Relaxed structures from a DFT study of the aqueous cleavage of the W-O bond of WO2(OH)-OWO2OH (a cluster model of WO3) by OH⁻; 6 further explicit waters, hydrolysis

They can include metastable forms and fragments. Learned potentials proposed many of the starting structures.

The products' complex (15 H, 14 O and 2 W atoms, charge -1, singlet), relaxed in B3LYP-D4 in a continuum of water:
31
pbc="F F F"
O 1.732 -4.231 -0.668
W 0.976 -2.649 -0.718
O -0.75 -2.803 -0.328
O 1.22 -1.931 -2.441
O 1.733 -1.601 0.507
W 0.76 2.555 -0.122
O -0.675 3.648 0.628
O 1.955 3.819 -0.068
O 0.249 2.505 -1.802
O 1.051 2.183 2.206
O 1.936 1.053 -0.096
O 0.246 -0.461 2.499
O -0.068 0.241 -3.232
O -2.011 -0.518 -1.402
O -0.82 1.001 0.413
O -1.858 -2.203 2.144
H 0.767 -1.084 -2.735
H -1.456 -0.328 -2.19
H 0.796 1.271 2.483
H -0.531 -1.064 2.581
H 1.75 0.11 0.126
H -1.483 3.157 0.842
H 0.858 -0.944 1.896
H 0.099 1.103 -2.771
H -0.089 0.433 -4.181
H -1.683 -1.385 -1.076
H 0.49 2.779 2.729
H -0.544 0.391 1.138
H -1.259 0.447 -0.298
H -1.501 -2.479 1.267
H -1.89 -3.016 2.67

The reactants' complex (15 H, 14 O and 2 W atoms, charge -1, singlet), relaxed in B3LYP-D4 in a continuum of water:
31
pbc="F F F"
O -1.419 2.821 -1.146
W -1.536 1.379 -0.129
O -0.728 1.688 1.423
O -3.239 1.024 0.18
O -0.743 -0.08 -0.98
W 0.394 -1.605 -1.417
O 1.182 -3.341 -1.056
O 1.817 -0.704 -1.881
O 1.074 -1.319 0.758
O 2.771 1.835 -1.284
O 0.972 3.763 -2.096
O -0.327 -2.05 -2.933
O 2.036 1.124 1.251
O -1.292 -2.625 -0.281
O -0.755 -0.75 2.758
O -3.006 -1.531 1.392
H 2.452 0.971 -1.621
H 1.533 -0.439 0.903
H 2.128 2.505 -1.619
H -1.959 -2.175 0.326
H 0.091 3.446 -1.778
H 0.882 3.827 -3.059
H -3.27 -0.673 0.995
H 2.33 1.47 0.37
H 1.125 1.469 1.361
H -1.05 -3.466 0.137
H 1.714 -3.393 -0.246
H -0.501 -0.755 3.693
H -0.733 0.192 2.469
H 0.378 -1.326 1.458
H -2.321 -1.281 2.054
